Computed values

- Ba$_{2}$CoO$_{4}$ (P2$_{1}$/c): r2SCAN+U bulk-to-shear modulus ratio 2.06, speed of longitudinal sound waves 4.38 km s⁻¹, transverse elastic wave velocity v$_{t}$ 2.37 km s⁻¹, Debye-averaged speed of sound 2.65 km s⁻¹, Debye temperature T$_{D}$ 307 K, amorphous limit of the lattice thermal conductivity 0.77 W/mK
- TaNbMoCr (F$\bar{4}$3m): DFT (r2SCAN) (remark: metallic, and in good metals electrons carry most of the heat) bulk-to-shear modulus ratio 2.23, speed of longitudinal sound waves 5.26 km s⁻¹, transverse elastic wave velocity v$_{t}$ 2.79 km s⁻¹, Debye-averaged speed of sound 3.11 km s⁻¹, Debye temperature T$_{D}$ 369 K, amorphous limit of the lattice thermal conductivity 0.95 W/mK
- Zn$_{3}$In$_{2}$O$_{6}$ (P2$_{1}$/m): DFT (r2SCAN) bulk-to-shear modulus ratio 3.40, speed of longitudinal sound waves 5.65 km s⁻¹, transverse elastic wave velocity v$_{t}$ 2.60 km s⁻¹, Debye-averaged speed of sound 2.92 km s⁻¹, Debye temperature T$_{D}$ 375 K, amorphous limit of the lattice thermal conductivity 1.1 W/mK
- Ca$_{2}$Ru$_{2}$Rh$_{3}$B$_{4}$ (Fmmm): DFT (r2SCAN) (remark: metallic, and in good metals electrons carry most of the heat) bulk-to-shear modulus ratio 2.12, speed of longitudinal sound waves 6.18 km s⁻¹, transverse elastic wave velocity v$_{t}$ 3.33 km s⁻¹, Debye-averaged speed of sound 3.71 km s⁻¹, Debye temperature T$_{D}$ 462 K, amorphous limit of the lattice thermal conductivity 1.2 W/mK
- Mg$_{6}$AlO$_{8}$ (Fm$\bar{3}$m): DFT (r2SCAN) (remark: metallic, and in good metals electrons carry most of the heat) bulk-to-shear modulus ratio 1.68, speed of longitudinal sound waves 8.87 km s⁻¹, transverse elastic wave velocity v$_{t}$ 5.11 km s⁻¹, Debye-averaged speed of sound 5.67 km s⁻¹, Debye temperature T$_{D}$ 791 K, amorphous limit of the lattice thermal conductivity 2.3 W/mK
- FeRh$_{4}$Zn$_{2}$Ga (P4/mmm): DFT (r2SCAN) (remark: metallic, and in good metals electrons carry most of the heat) bulk-to-shear modulus ratio 2.22, speed of longitudinal sound waves 5.65 km s⁻¹, transverse elastic wave velocity v$_{t}$ 3.00 km s⁻¹, Debye-averaged speed of sound 3.35 km s⁻¹, Debye temperature T$_{D}$ 421 K, amorphous limit of the lattice thermal conductivity 1.2 W/mK
- Sc2RhCu (Fm-3m): DFT (r2SCAN) (remark: metallic, and in good metals electrons carry most of the heat) bulk-to-shear modulus ratio 2.84, speed of longitudinal sound waves 5.29 km s⁻¹, transverse elastic wave velocity v$_{t}$ 2.59 km s⁻¹, Debye-averaged speed of sound 2.91 km s⁻¹, Debye temperature T$_{D}$ 338 K, amorphous limit of the lattice thermal conductivity 0.89 W/mK
- Y₂NiIrAl intermetallic (Imm2): DFT (r2SCAN) (remark: metallic, and in good metals electrons carry most of the heat) bulk-to-shear modulus ratio 2.86, speed of longitudinal sound waves 4.61 km s⁻¹, transverse elastic wave velocity v$_{t}$ 2.25 km s⁻¹, Debye-averaged speed of sound 2.53 km s⁻¹, Debye temperature T$_{D}$ 280 K, amorphous limit of the lattice thermal conductivity 0.70 W/mK
- K$_{4}$VP$_{2}$S$_{9}$ (Pna2$_{1}$): r2SCAN+rVV10 bulk-to-shear modulus ratio 1.97, speed of longitudinal sound waves 4.08 km s⁻¹, transverse elastic wave velocity v$_{t}$ 2.24 km s⁻¹, Debye-averaged speed of sound 2.50 km s⁻¹, Debye temperature T$_{D}$ 252 K, amorphous limit of the lattice thermal conductivity 0.55 W/mK
- C$_{8}$H$_{6}$Cl$_{2}$O$_{2}$ (P$\bar{1}$): r2SCAN+rVV10 bulk-to-shear modulus ratio 1.83, speed of longitudinal sound waves 3.64 km s⁻¹, transverse elastic wave velocity v$_{t}$ 2.05 km s⁻¹, Debye-averaged speed of sound 2.28 km s⁻¹, Debye temperature T$_{D}$ 306 K, amorphous limit of the lattice thermal conductivity 0.88 W/mK
- C$_{20}$H$_{12}$FeN$_{8}$Pd (P$\bar{1}$): r2SCAN+rVV10 bulk-to-shear modulus ratio 1.97, speed of longitudinal sound waves 4.66 km s⁻¹, transverse elastic wave velocity v$_{t}$ 2.56 km s⁻¹, Debye-averaged speed of sound 2.86 km s⁻¹, Debye temperature T$_{D}$ 385 K, amorphous limit of the lattice thermal conductivity 1.1 W/mK
- ScTiGa$_{6}$ (P4/mmm): DFT (r2SCAN) (remark: metallic, and in good metals electrons carry most of the heat) bulk-to-shear modulus ratio 2.95, speed of longitudinal sound waves 4.56 km s⁻¹, transverse elastic wave velocity v$_{t}$ 2.20 km s⁻¹, Debye-averaged speed of sound 2.48 km s⁻¹, Debye temperature T$_{D}$ 292 K, amorphous limit of the lattice thermal conductivity 0.78 W/mK